Simulation summary

PBEsol run on AgAu7CuSn2 intermetallic (space group Cm) finished: volume = 18 Å³ per atom
OFR2 run on Ca2IrAgC (space group P4/mmm), neutral Xe interstitial, 30-atom cell, from the pure elements (remark: doubtful: it includes the strain energy of another functional's geometry) finished: defect formation enthalpy ΔH_f = 4.1 eV
vdW-DF-C09 run on Rb2MnBr4 (space group I4/mmm), Ba substituting for Rb, 1 in 8 (remark: doubtful: it includes the strain energy of another functional's geometry) finished: substitutional energy = -0.5 eV
r2SCAN run on ScZnGaO4 (space group R3m), P substituting for O (next to 3 Sc and 1 Zn), 1 in 16 finished: substitutional energy = 7.0 eV
PBEsol run on Ta3V intermetallic (space group Fm-3m) finished: volume = 17 Å³ per atom
SCAN+rVV10 run on strontium calcium gallium phosphide SrCa5Ga4P8 (space group C2) (remark: doubtful: it includes the strain energy of another functional's geometry) finished: enthalpy of formation = -1.0 eV/atom
PBEsol run on As1 Hg1 P1 (space group R3m) (remark: without LO-TO splitting) finished: top zone-centre optical mode = 417 cm⁻¹
PBEsol run on indium gallium aluminum arsenide InGa2AlAs4 (space group C2/m), neutral In on the Ga site, simulation box of 32 atoms finished: DOS within ~0.4 eV of E_F = 0.377 states/eV per atom
PBEsol run on molybdenum iron boride (space group P4/mbm), Ru on the Fe site, substitution level 1/6 finished: DOS within ~0.4 eV of E_F = 0.573 states/eV per atom, degree of spin polarisation around E_F = -17.65 %, net spin magnetisation per cell = 9.631 μB, largest on-site spin moment = 1.711 μB
r2SCAN run on YPt2Cu (space group P4/mmm), neutral Pt vacancy, 32-atom cell, from the pure elements finished: defect formation enthalpy ΔH_f = 2.1 eV
HSE06 run on Ga2 Ge1 O6 Si1 (space group P31m) finished: volume = 12 Å³ per atom
HISS run on barium scandium gold sulfide BaScAuS3 (space group P2_1/m) finished: calculated lowest direct bandgap = 1.315 eV, hole effective mass (harmonic mean over directions) = 0.641 m₀